FeCrSi (space group Cmmm) / r2SCAN / principal EFG component Vzz at the Fe site 1.95 ×10²¹ V/m² / EFG asymmetry parameter η at the Fe site 0.04 / principal EFG component Vzz at the Si site -0.62 ×10²¹ V/m² / EFG asymmetry parameter η at the Si site 0.69
WSnFeO6 (space group C2/c) / r²SCAN+U / modulus of the Fe atomic spin moment with SO coupling 3.49 μB
FeCrTa2 (space group Fm-3m) / r2SCAN / computed band gap with SOC 0.00 eV
Ag5Au4Sn (space group C2/m) / r2SCAN / lightness (L*) 89 / CIELAB a* 0.00 / b* value 10 / CIELAB chroma C* 10